First-principles data

BaB2O4 [R3c] by G0W0 with the Bethe-Salpeter equation (from r2SCAN) -> theoretical optical energy gap from BSE on top of G0W0 7.00 eV, lowest direct exciton energy (G0W0+BSE) 7.09 eV, theoretical binding energy of the exciton associated with the optical gap 0.89 eV [experiment: band gap = 6.43 eV (β, single crystal, 298 K, direct)]
K3Au3Bi2 [R-3m] by DFT-PBE -> magnetization M 0.00 μB/atom
Ag4In3Sn2 intermetallic [P63/mmc, No. 194] by DFT-r2SCAN -> volume 23.4 Å^3/atom
Fe2O3·2H2O [C2, No. 5] by DFT-PBE -> heat of formation -1.10 eV per atom